Q: What does SOGGA give for Co₆Fe₅Ga (space group Cmmm) (remark: doubtful: it includes the strain energy of another functional's geometry)?
A: The heat of formation is -0.10 eV/atom.

Q: What does r²SCAN+D3(BJ) give for HfS₅SeZr (space group Pm)?
A: The a-axis length is 5.121 angstrom, the lattice constant b is 3.628 angstrom, the c-axis lattice parameter is 9.187 angstrom, the ρ is 4.998 g/cm3, the mean nearest-neighbour distance is 2.364 angstrom and the interaxial angle β in the conventional cell is 97.72 degrees.

Q: What does SevenNet-l3i5 (machine-learned potential) give for F₆Na₂W (space group Immm)?
A: The bulk modulus B_0 is 52 GPa.

Task: estimate the DFT (r2SCAN) result for CrPt (space group Pmma) (-2% biaxial strain in the (001) plane).
Answer: DOS within ~0.4 eV of E_F 0.979 states/eV per atom, maximum local spin moment 3.023 μB, strain energy per atom 12.34 meV per atom and mean in-plane stress σ_∥ (positive = tensile) -7.126 GPa
Measurements on unstrained CrPt (CuAuI type, P4/mmm) find an ordered moment of 2.24 μB (for Cr, 300 K, atomically ordered).